Formula, Space group, Theory, E_form [eV atom⁻¹]
hexagonal GaHfSe₃, #194, r2SCAN+rVV10, -1.2
monoclinic Nd₁₁As₁₂Se₁₁, #12, r2SCAN+rVV10, -1.7
orthorhombic YTe₃, #63, vdW-DF-cx, -1.0
monoclinic TaSbO₅, #14, r²SCAN, -2.3
orthorhombic BaThO₃, #62, r²SCAN, -3.6
monoclinic Nb₇S₁₂F, #8, r2SCAN+rVV10, -1.4
tetragonal HgBe₄Te₅, #115, r2SCAN+rVV10, -0.4
tetragonal Na₁₇CaMg₁₈IrBi₁₇, #99, r2SCAN+rVV10, -0.5
hexagonal Au₂InBi₂, #194, r2SCAN+rVV10, 0.0
tetragonal Cs₂Ni₂Cu₄P₅, #139, PBEsol, -0.3
hexagonal CaPd₂Sn, #194, r²SCAN, -0.7
rhombohedral CaSc₂Zr₁₀C₈O₈, #166, r²SCAN, -2.1